crystal & space group & system & method & result \\
\hline
double perovskite Ca2InTaO6 & - & - & DFT-HSE06 & calculated smallest direct band-gap energy E_g,dir 5.90 eV; calculated E_g^SOC 5.64 eV; ρ 6.28 g/cc; E_hull (compound itself excluded from the hull) -8 meV per atom \\
tetragonal Ba4Sb2O & No. 129 & - & DFT-r2SCAN & formation energy -1.71 eV per atom \\
hexagonal CsAgPt3Se4 & No. 191 & - & r2SCAN+rVV10 & atomic volume 26.1 Å3/atom \\
orthorhombic Cs3LiCu2Te2S & No. 63 & - & r2SCANh & calculated smallest direct band-gap energy E_g,dir 2.80 eV; ρ 3.72 g/cc; E_hull (compound itself excluded from the hull) 89 meV per atom \\
rhombohedral HgTiNbAsS2 & No. 160 & - & r2SCAN+rVV10 & ρ 6.58 g/cc; E_hull (compound itself excluded from the hull) 108 meV per atom; cohesive energy E_c 4.59 eV per atom; total DOS at the Fermi energy 0.43 per eV per atom \\
hexagonal Ba3SnO & No. 194 & - & r2SCAN+rVV10 & magnetic moment 0.00 μ_B/atom \\
orthorhombic CsMo30Sb12P24 & No. 25 & - & r2SCAN+rVV10, for its lowest face & specific surface energy 0.16 J m⁻²; Φ 2.59 eV \\
monoclinic Zr6Ga2C & No. 14 & (100) face & DFT-r2SCAN & WF 3.70 eV \\